| Compound | Case | Theory | Remark | Impurity segregation energy with respect to a substitutional lattice site in bulk NiSi (negative if bound) [eV] |
|---|---|---|---|---|
| C substitution for Si at the (101) TB in MnP-type NiSi | substituting on the most open Si site, one solute atom per 1.01 nm² | r2SCAN | not checked against measurements; the solute relaxes over 1 Å off that site | -0.35 |